As3GeInZn (Cm), zinc-site copper (Cu_Zn), substitution level 1/6 by r2SCAN+SOC => density of states within about 0.4 eV of the Fermi energy 0.141 states/eV per atom